## the gas-phase reaction GeCl2(py) → GeCl2 + pyridine, py: pyridine
PBE0-D3(BJ) results
Ge-N internuclear distance to the outgoing ligand in the undissociated reactant: 2.157 angstrom
total Wiberg-Mayer bond index to the leaving ligand: 0.49
inverse compliance constant of the breaking bond: 84 N/m
q_Bader(leaving ligand) in the reactant: 0.14 e
D_e to unrelaxed fragments: 113 kJ mol⁻¹

## gas-phase reaction GeH2(NMe2)2 → GeH2(NMe2) + NMe2
PBE0-D3(BJ) results
Ge-N internuclear distance to the outgoing ligand in the undissociated reactant: 1.826 angstrom
total Wiberg-Mayer bond index to the leaving ligand: 0.87
inverse compliance constant of the breaking bond: 328 N/m
q_Bader(leaving ligand) in the reactant: -0.54 e
D_e to unrelaxed fragments: 315 kJ mol⁻¹

## the gas-phase reaction GeMe(NH2)3 → GeMe(NH2)2 + NH2
PBE0-D3(BJ) results
Ge-N internuclear distance to the outgoing ligand in the undissociated reactant: 1.836 angstrom
total Wiberg-Mayer bond index to the leaving ligand: 0.86
inverse compliance constant of the breaking bond: 312 N/m
q_Bader(leaving ligand) in the reactant: -0.56 e
D_e to unrelaxed fragments: 381 kJ mol⁻¹

## gas-phase reaction Ge(nacnac)2 → Ge(nacnac) + nacnac, nacnac: N,N'-dimethyl-2,4-pentanediiminato
PBE0-D3(BJ) results
remark: a ground state's spin is unsure
Ge-N internuclear distance to the outgoing ligand in the undissociated reactant: 1.814 angstrom
total Wiberg-Mayer bond index to the leaving ligand: 1.63
q_Bader(leaving ligand) in the reactant: -1.12 e
D_e to unrelaxed fragments: 274 kJ mol⁻¹

## gas-phase reaction Ge(NMe2)2(OH)2 → Ge(NMe2)(OH)2 + NMe2
PBE0-D3(BJ) results
Ge-N internuclear distance to the outgoing ligand in the undissociated reactant: 1.799 angstrom
total Wiberg-Mayer bond index to the leaving ligand: 0.87
inverse compliance constant of the breaking bond: 352 N/m
q_Bader(leaving ligand) in the reactant: -0.52 e
D_e to unrelaxed fragments: 332 kJ mol⁻¹

## gas-phase reaction Ge(NMe2)3(OiPr) → Ge(NMe2)2(OiPr) + NMe2
PBE0-D3(BJ) results
Ge-N internuclear distance to the outgoing ligand in the undissociated reactant: 1.827 angstrom
total Wiberg-Mayer bond index to the leaving ligand: 0.81
inverse compliance constant of the breaking bond: 316 N/m
q_Bader(leaving ligand) in the reactant: -0.55 e
D_e to unrelaxed fragments: 315 kJ mol⁻¹